Simulation summary

GGA-PBEsol predicts that antipolar orthorhombic (Pbca) HfO2 with Al on 6.25% of the cation sites and compensating vacancies on 1.56% of the O sites (clamped to the polar phase's (111) plane at +1% biaxial strain, in its own lowest orientation, one quasi-random Hf30Al2O63 cell) (remark: not checked against measurements) has a shortest lattice parameter of the pseudocubic cell of 5.008 Å, a median of the three pseudocubic lattice parameters of 5.035 Å and a length of the longest pseudocubic cell edge of 5.218 Å.
GGA-PBEsol gives indium and tantalum co-doped tetragonal-phase Hf0.5Zr0.5O2 (P42/nmc), at 12.5% and 12.5% of cation sites, respectively (stress-free, one quasi-random Hf12Zr12In4Ta4O64 cell) (remark: not checked against measurements) a shortest lattice parameter of the pseudocubic cell of 5.061 Å, a median of the three pseudocubic lattice parameters of 5.075 Å and a length of the longest pseudocubic cell edge of 5.213 Å.
LDA gives polar orthorhombic (Pca21) ZrO2 with Al on 6.25% of the cation sites and compensating vacancies on 1.56% of the O sites (clamped to the polar phase's (001) plane at -3% biaxial strain, in its own lowest orientation, one quasi-random Zr30Al2O63 cell) (remark: not checked against measurements) a shortest lattice parameter of the pseudocubic cell of 4.850 Å, a median of the three pseudocubic lattice parameters of 5.034 Å and a length of the longest pseudocubic cell edge of 5.251 Å.
LDA gives tetragonal P42/nmc HfO2 co-doped with Al on 12.5% of cation sites and F on 6.25% of anion sites (stress-free, one quasi-random Hf28Al4O60F4 cell) (remark: not checked against measurements; the tetragonal cell is distorted, and is tetragonal only on average) a shortest lattice parameter of the pseudocubic cell of 4.964 Å, a median of the three pseudocubic lattice parameters of 4.996 Å and a length of the longest pseudocubic cell edge of 5.119 Å.
HSE predicts that Cd-doped tetragonal (P42/nmc) HfO2 with Cd on 9.38% of cation sites and compensating vacancies on 4.69% of O sites (stress-free, one quasi-random Hf29Cd3O61 cell) (remark: not checked against measurements; the tetragonal cell is distorted, and is tetragonal only on average) has a shortest lattice parameter of the pseudocubic cell of 5.104 Å, a median of the three pseudocubic lattice parameters of 5.107 Å and a length of the longest pseudocubic cell edge of 5.143 Å.
LDA predicts that monoclinic (P21/c) HfO2 with Y on 6.25% and Ce on 3.12% of cation sites and compensating vacancies on 1.56% of O sites (stress-free, one quasi-random Hf29Y2CeO63 cell) has a shortest lattice parameter of the pseudocubic cell of 5.081 Å, a median of the three pseudocubic lattice parameters of 5.158 Å and a length of the longest pseudocubic cell edge of 5.235 Å.
r2SCAN+rVV10 predicts that polar orthorhombic (Pca21) ZrO2 with Ca on 3.12% of the cation sites and compensating vacancies on 1.56% of the O sites (clamped to the polar phase's (001) plane at -2% biaxial strain, in its own lowest orientation, one quasi-random Zr31CaO63 cell) (remark: not checked against measurements) has a shortest lattice parameter of the pseudocubic cell of 4.963 Å, a median of the three pseudocubic lattice parameters of 5.167 Å and a length of the longest pseudocubic cell edge of 5.296 Å.
LDA predicts that tetragonal (P42/nmc) Hf0.5Zr0.5O2 doped with Si on 3.12% of the cation sites, plus uncompensated vacancies on 1.56% of the O sites (stress-free, one quasi-random Zr16Hf15SiO63 cell) (remark: not checked against measurements) has a shortest lattice parameter of the pseudocubic cell of 5.012 Å, a median of the three pseudocubic lattice parameters of 5.016 Å and a length of the longest pseudocubic cell edge of 5.075 Å.
r2SCAN+rVV10 gives antipolar orthorhombic ZrO2 (Pbca) with 3.12% of the cations replaced by Ga and 1.56% of the anions by F (stress-free, one quasi-random Zr31GaO63F cell) (remark: not checked against measurements) a shortest lattice parameter of the pseudocubic cell of 5.027 Å, a median of the three pseudocubic lattice parameters of 5.081 Å and a length of the longest pseudocubic cell edge of 5.255 Å.
r²SCAN predicts that antipolar orthorhombic (Pbca) ZrO2 with Sr on 3.12% of the cation sites and compensating vacancies on 1.56% of the O sites (clamped to the polar phase's (111) plane at 0% biaxial strain, in its own lowest orientation, one quasi-random Zr31SrO63 cell) (remark: not checked against measurements) has a shortest lattice parameter of the pseudocubic cell of 5.065 Å, a median of the three pseudocubic lattice parameters of 5.126 Å and a length of the longest pseudocubic cell edge of 5.289 Å.
r2SCAN+rVV10 predicts that tetragonal (P42/nmc) Hf0.5Zr0.5O2 with Te on 3.12% of the cation sites (stress-free, one quasi-random Zr16Hf15TeO64 cell) (remark: not checked against measurements) has a shortest lattice parameter of the pseudocubic cell of 5.077 Å, a median of the three pseudocubic lattice parameters of 5.078 Å and a length of the longest pseudocubic cell edge of 5.202 Å.
LDA predicts that t-Hf0.25Zr0.75O2 (space group P42/nmc) with uncompensated vacancies on 4.69% of the O sublattice (stress-free, one quasi-random Zr24Hf8O61 cell) (remark: not checked against measurements) has a shortest lattice parameter of the pseudocubic cell of 5.014 Å, a median of the three pseudocubic lattice parameters of 5.022 Å and a length of the longest pseudocubic cell edge of 5.095 Å.